Calculated properties

α-quartz SiO2 in P3221, trigonal, N incorporated on the O sublattice complexed with the Cu interstitial, charge +2, spin 1, about C1 symmetry, nucleus: O with 2 Si at 1.63 to 1.67 Å, 3.46 Å from the atom with the most spin
functional: HSE
¹⁷O HFC principal value Aii (lowest in magnitude): -6.98 MHz
oxygen-17 hyperfine interaction tensor eigenvalue with the middle absolute value: -7.08 MHz
largest-magnitude principal value of the ¹⁷O hyperfine tensor: -13.8 MHz
core correction A1c to the ¹⁷O Fermi-contact hyperfine coupling: 1.48 MHz